DFT results

At the transition-state theory on r2SCAN+rVV10 (no better than guessing on published processes) level, the initial uptake of tetrakis(dimethylamido)hafnium after the inhibitor butanethiol (100 Pa; a layer with a one-molecule gap in each cell wherever it stays) on Si0.5Ge0.5(100)-(2×1), with one H on each dimer atom versus amorphous HfO2 with 6.7 OH per nm² (precursor at 10 Pa) (remark: this method missed its lab check on sticking probabilities; first steps on ideal surfaces, not a film's selectivity; one patch of a glass that a learned potential made; this approach missed its lab check on selectivity; uptake on H-terminated SiGe may be too low; uptake on HfO2 is rough) shows a log10 of the uptake rate on H-terminated SiGe over that on HfO2 (150 °C) of -2.8 and a log10 of the uptake rate on H-terminated SiGe over that on HfO2 (250 °C) of -3.3.